compound; symmetry; system; method; remark; formation energy [eV]
Sn2Ge3SeTe4; Cm; neutral Te vacancy (site 3 of 4), 30-atom cell, from the pure elements; rev-vdW-DF2; doubtful: it includes the strain energy of another functional's geometry; 1.94
In2Cu9Sc; C2/m, #12; neutral V(Cu) center (site 3 of 3), vs. pure elements, 36 atoms/cell; optB88-vdW; doubtful: it includes the strain energy of another functional's geometry; 0.96
Hf4TaSe10; P-3m1; neutral F interstitial, 45-atom cell, from the pure elements; HSE06+D3(BJ); doubtful: it includes the strain energy of another functional's geometry; -1.38
NbTa5As3P3; P3m1, #156; neutral V(As) center (site 2 of 3), vs. pure elements, 36 atoms/cell; r2SCAN; -; 4.01